{"formula": "YNi2Al3", "sg": "P6/mmm", "xc": "GGA-PBE", "formation energy from the elements [eV/atom]": -0.66}
{"formula": "GaNCl", "sg": "No. 12", "xc": "HSE", "remark": "doubtful: it includes the strain energy of another functional's geometry", "formation energy from the elements [eV/atom]": -0.44}
{"formula": "AgNaO2", "sg": "No. 47", "xc": "r²SCAN", "formation energy from the elements [eV/atom]": -0.77}
{"formula": "CoIrLaO6", "sg": "No. 149", "xc": "GAM", "formation energy from the elements [eV/atom]": -1.22}
{"formula": "Sn4LaCa", "sg": "No. 216", "xc": "GGA-PBEsol", "formation energy from the elements [eV/atom]": -0.48}
{"formula": "MgGeZn4O6", "sg": "No. 143", "xc": "HSE", "remark": "doubtful: it includes the strain energy of another functional's geometry", "formation energy from the elements [eV/atom]": -1.62}
{"formula": "Sr4Al2Ge2BiAs", "sg": "No. 6", "xc": "WC", "remark": "doubtful: it includes the strain energy of another functional's geometry", "formation energy from the elements [eV/atom]": -0.64}
{"formula": "CdRbSbCl6", "sg": "No. 149", "xc": "HSE", "formation energy from the elements [eV/atom]": -1.27}
{"formula": "Cu6AgPt", "sg": "No. 123", "xc": "r²SCAN", "formation energy from the elements [eV/atom]": -0.04}
{"formula": "H4Pb2CuO4I2", "sg": "P4mm", "xc": "SCAN", "remark": "doubtful: it includes the strain energy of another functional's geometry", "formation energy from the elements [eV/atom]": -1.05}
{"formula": "Ga2AsBi", "sg": "No. 122", "xc": "r²SCAN", "formation energy from the elements [eV/atom]": -0.21}
{"formula": "strontium yttrium ruthenate", "sg": "No. 123", "xc": "GGA-PBEsol", "formation energy from the elements [eV/atom]": -2.33}
{"formula": "Sn2PdSr", "sg": "No. 62", "xc": "PET-OMAD-S (machine-learned potential)", "formation energy from the elements [eV/atom]": -0.68}
{"formula": "SnTiSSe3", "sg": "No. 8", "xc": "HSE", "remark": "doubtful: it includes the strain energy of another functional's geometry", "formation energy from the elements [eV/atom]": -0.78}
{"formula": "cupric oxide", "sg": "No. 129", "measured": "CuO (monoclinic, C2/c): formation enthalpy -155.2 kJ/mol (298 K)", "xc": "SevenNet-0 (machine-learned potential)", "remark": "doubtful: it includes the strain energy of another functional's geometry", "formation energy from the elements [eV/atom]": -0.44}
{"formula": "Au2Cu7", "sg": "No. 162", "xc": "SevenNet-l3i5 (machine-learned potential)", "formation energy from the elements [eV/atom]": 0.02}
{"formula": "Ag3LaO4", "sg": "No. 223", "xc": "TM", "formation energy from the elements [eV/atom]": -1.17}
{"formula": "Pt2Ge3Se5", "sg": "R-3m", "xc": "GGA-PBEsol", "formation energy from the elements [eV/atom]": -0.15}
{"formula": "GaB2N2P", "sg": "Fmm2", "xc": "r2SCAN+rVV10", "formation energy from the elements [eV/atom]": -0.53}
{"formula": "Ga3Al3P4N2", "sg": "P3m1", "xc": "HSE", "formation energy from the elements [eV/atom]": -0.49}
{"formula": "Cu2Au3", "sg": "No. 166", "xc": "HSE", "remark": "doubtful: it includes the strain energy of another functional's geometry", "formation energy from the elements [eV/atom]": 0.03}
{"formula": "C10H10Br2N2Pd", "sg": "No. 12", "xc": "r2SCAN+SOC", "remark": "doubtful: it includes the strain energy of another functional's geometry", "formation energy from the elements [eV/atom]": -0.15}
{"formula": "TlCdCrF6", "sg": "P312", "xc": "vdW-DF2", "remark": "doubtful: it includes the strain energy of another functional's geometry", "formation energy from the elements [eV/atom]": -2.66}
{"formula": "PbAs", "sg": "No. 194", "xc": "vdW-DF-cx", "remark": "doubtful: it includes the strain energy of another functional's geometry", "formation energy from the elements [eV/atom]": 0.09}